monoclinic hafnia [P21/c], (W_{Hf}–Va_{O}) defect complex, O site, CN = 3 (Hf), d_avg = 2.08 Å, M = 2 μB (q = 0), 3 μB (q = -1), metastable at q = 0
functional: HISS
remark: the host also self-traps holes; such values missed their lab check
E_em for hole capture at q = -1 (vertical, if radiative): 3.88 eV
Franck-Condon photoionization energy for hole release from charge 0: 6.05 eV